With PET-OMat-S (machine-learned potential), we obtain for the (001) facet of nickel copper telluride (NiCuTe) in P4/nmm, no. 129 (film thickness 17.3 Å) a γ_surf of 0.42 J m-2.

With rVV10, we obtain for AuBrTe2 in P1, no. 1 a B0 of 35 GPa.

With DFT (r2SCAN), we obtain for ordered PbS0.75Se0.25 in P2_1/m, no. 11 a volume per atom of 27.4 Å³ per atom.

With TPSS, we obtain for damiaoite (In2Pt) a density of states within about 0.4 eV of the Fermi energy of 0.386 states/eV per atom.

Calculations on a neutral H interstitial in Ag4Al3 in R3 (28-atom cell, Ag-rich) with DFT (PBEsol) yield a formation enthalpy of 0.68 eV.

With r²SCAN+D3(BJ), we obtain for a neutral Ir vacancy defect (VIr) (site 3 of 4) in zirconium tantalum iridium silicide (ZrTa3Ir4Si4) in Pm, no. 6 (24-atom cell, chemical potentials of the pure elements) a formation enthalpy of 3.15 eV.

Calculations on MoCuAl4 in P4/mmm with DFT (LDA) yield a calculated bandgap of 0.00 eV.

Calculations on Ba3SrCd4Sb4Br4 in Pm with hybrid DFT (HSE06) yield a calculated bandgap of 0.80 eV.

Calculations on the (100) surface of Ba2VS4 in I4/mmm (11.5 Å film) with DFT (r2SCAN) yield a γ_surf of 0.50 J m-2.

With v2-sregTM, we obtain for a Co atom occupying a Cu lattice site (CoCu) in chalcopyrite copper gallium telluride in I-42d, no. 122 (1-in-8 replacement) a total magnetic moment per cell of 2.006 μ_B and a largest atomic spin magnetic moment of 1.758 μ_B.

With DFT (PBEsol), we obtain for the V-Mn-Ru compound V2MnRu3 in P4/mmm, no. 123 (remark: not the ground state) a unit cell dimension a of 2.988 angstrom, a c of 8.837 angstrom, a density ρ of 9.682 g cm⁻³, a mean nearest-neighbour distance of 2.548 angstrom and a minimum atomic pair distance r_min of 2.519 angstrom.

With r²SCAN+SOC, we obtain for the Pd-Sn compound Pd3Sn in I4/mmm, no. 139 a density of states within about 0.4 eV of the Fermi energy of 0.369 states/eV per atom.